First-principles data

SnGeO4 (Cmmm), interstitial Fe
functional: r²SCAN, against HSE06's band edges
deepest defect energy level (above the VBM or below the CBM, whichever is closer): 1.21 eV

Pd$_{2}$Ag$_{2}$Al (I4/mmm, No. 139)
functional: PBEsol
modulus of rigidity: 52 GPa
E: 140 GPa

Sc$_{2}$NiSi$_{3}$ (Amm2, No. 38)
functional: r2SCAN
ρ$_{calc}$: 4.17 g/cc
energy above the lowest-energy combination of other phases: 403 meV/atom
cohesive energy of the solid: 4.85 eV atom⁻¹
density of states at the Fermi level: 0.34 per eV per atom

Bi$_{2}$GeTe$_{4}$ (R$\bar{3}$m, No. 166)
functional: r²SCAN+rVV10
sliding barrier ΔE$_{slide}$: 2.32 meV Å⁻²
sliding barrier ΔE$_{slide}$ (larger value if there are two inequivalent gaps): 2.32 meV Å⁻²

KHC$_{5}$O$_{4}$S$_{2}$ (P2$_{1}$/c, No. 14)
functional: GW (G0W0 from r²SCAN)
calculated band-gap energy: 3.2 eV

Co$_{3}$Be$_{5}$ (Cmmm, No. 65)
functional: r2SCAN
bulk modulus: 193 GPa

La$_{5}$Sn$_{3}$ (P6$_{3}$/mcm, No. 193)
functional: r²SCAN+rVV10
calculated band-gap energy: 0.0 eV

CuAu$_{6}$In$_{2}$ (P4$_{2}$/mnm, No. 136)
functional: r2SCAN
bulk modulus: 130 GPa

TlGeF$_{3}$ (P1, No. 1)
functional: HSE06
calculated band-gap energy: 4.3 eV

SrCaMgP$_{2}$ (Cmc2$_{1}$, No. 36)
functional: r2SCAN
formation energy per atom: -1.2 eV atom⁻¹

CoPt$_{7}$ (Fm$\bar{3}$m, No. 225)
functional: r2SCAN
ρ$_{calc}$: 19.78 g/cc
energy above the lowest-energy combination of other phases: 3 meV/atom
cohesive energy of the solid: 5.64 eV atom⁻¹
density of states at the Fermi level: 0.94 per eV per atom

Bi$_{15}$Mg$_{32}$NbO$_{72}$ (P3, No. 143)
functional: r2SCAN
average volume per atom: 11 Å³/atom

NaGa(SO4)2 (C2/m)
functional: r²SCAN+rVV10
net magnetic moment μ: 0.0 μB per atom

HfZn2Al (P4/mmm), (111) surface
functional: PBEsol
surface energy σ: 1.9 J/m^2

In$_{6}$TeO$_{12}$ (R$\bar{3}$, No. 148)
functional: r2SCAN
ρ$_{calc}$: 7.16 g/cc
energy above the lowest-energy combination of other phases: 4 meV/atom
cohesive energy of the solid: 4.39 eV atom⁻¹

Ag$_{16}$RhSn$_{7}$Se$_{16}$S$_{8}$ (Pm, No. 6)
functional: r²SCAN+rVV10
average volume per atom: 25 Å³/atom